First-principles data

BaSrGaGe (Amm2) / r2SCAN / L* value: 71 / color coordinate a*: -3 / CIELAB b*: 1 / chroma in the CIE L*a*b* colour space: 3
CaZn$_2$GaGe (Imm2) / r2SCAN / reflectance at a wavelength of 450 nm: 60 % / reflectance at a wavelength of 550 nm: 53 % / reflectance at a wavelength of 633 nm: 49 % / reflectance at a wavelength of 650 nm: 49 %
K$_2$Sn$_2$Ge$_2$O$_7$ (P$\bar{3}$m1) / r²SCAN + spin-orbit coupling / energy separation of the spin-split valence bands: 0.00 meV / spin-splitting coefficient α$_{VB}$: 0.00 eV Å / spin splitting of the conduction band: 0.00 meV / spin-splitting parameter α of the conduction band: 0.00 eV Å
CoAu$_3$Al$_6$ (P3m1) / r2SCAN / number of electrons in occupied 3d states per Co atom: 8.1 / cobalt 3d band centre (filled states only, Fermi level at zero): -1.98 eV / number of electrons in occupied 5d states per Au atom: 9.5 / gold 5d band centre (filled states only, Fermi level at zero): -6.59 eV / number of electrons in occupied 3p states per Al atom: 2.3 / aluminum 3p band centre (filled states only, Fermi level at zero): -4.50 eV